compound, space group, theory, E_f [eV per atom], expt.
FeCo₁₄Ge, "P4/mmm, no. 123", r2SCAN, 0.02, -
Li6NpO6, R-3m, r2SCAN, -2.50, -
rock-salt RbBr, Fm-3m, r2SCAN+rVV10, -1.98, "formation enthalpy = -394.6 kJ/mol, or -2.045 eV/atom (cubic, 298 K)"
In₅Ga₄Sn₂, "C2/m, no. 12", r2SCAN, 0.09, -
Ra₂MnSi₂O₇, "P-42₁m, no. 113", r2SCAN+U, -3.07, -
Hf₅Zn₄Al, "P4/mmm, no. 123", r2SCAN, -0.24, -
Na₂InO₂F, "Pmmn, no. 59", r2SCAN, -2.21, -
BaNi₂Sc₈O₁₅, "Cmc2₁, no. 36", r2SCAN+U, -3.45, -
Ti₆Sn₂P, "P-62m, no. 189", r2SCAN, -0.67, -
KCuPu2Te4, Cmcm, r2SCAN+rVV10, -1.18, -
CsFe₂SnCl₈, "C2/m, no. 12", r2SCAN+U+rVV10, -1.27, -
ScIr₄CuGa₂, "P4/mmm, no. 123", r2SCAN, -0.54, -
La₂Cd₂SbPO₂, "P4mm, no. 99", r2SCAN, -1.94, -
YCo₂BP, "I4mm, no. 107", r2SCAN, -0.76, -
NpH₂Br₈, "C2/m, no. 12", r2SCAN+rVV10, -0.78, -
Ta₄NbGeB₂, "I4/mcm, no. 140", r2SCAN, -0.66, -